Within PBEsol ΔSCF on r2SCAN+rVV10 geometries, an O atom (bonded to S, and to Ru of the surface) of intact adsorbed SO2 on Ru(0001), with a quarter layer of O in hcp hollows (2×2) (coverage 0.99 per nm²) is found to have an EB(O 1s) (EF = 0, calibrated to one experimental line) of 530.50 eV.
Within HISS, a Sb atom occupying a Hf lattice site in ordered Hf0.5Zr0.5O2 (space group Pc, monoclinic) (spin state with total moment 1 μB for defect charge -2 and 0 μB for defect charge -3, metastable form of the defect at charge -3) (remark: one charge is never the lowest (negative U); the same atoms are lower as another defect; from an extrapolated curve; such barriers missed their lab check, and real ones can be far lower) is found to have an activation barrier for capture of an electron at charge -2, Marcus model of 0.06 eV.
Within r2SCAN ΔSCF on r2SCAN+rVV10 geometries, an O atom (in C6H15O3Ti; bonded to C and Ti) of the adsorbed product of the step O-Ti(OiPr)3* + H2O → O-Ti(OH)(OiPr)2* + iPrOH (earlier: Ti(OiPr)4 binds at O-H and loses OiPr as iPrOH) on hydroxylated anatase TiO2(001), with 4.7 terminal OH per nm² (coverage 0.78 per nm²) (remark: not checked against measurements; the real surface's full reconstruction is left out; the product may have lower forms) is found to have a core-level O 1s binding-energy shift relative to O bonded to C and Ti in gaseous Ti(OiPr)4 of 0.29 eV and an initial-state part of the O 1s shift (relative to O bonded to C and Ti in gaseous Ti(OiPr)4) of 1.42 eV.
the gas-phase dissociative ionization e⁻ + Co(MeCp)(C4H6) → Co(C4H6) + MeCp⁺ + 2 e⁻ (ligand: butadiene) was studied in B2GP-PLYP-D3(BJ)//ωB97X-D3(BJ) (remark: not checked against measurements; the double hybrid and the other functionals disagree; a ground state's spin is unsure), where its thermochemical threshold Eth(0 K) equals 13.35 eV.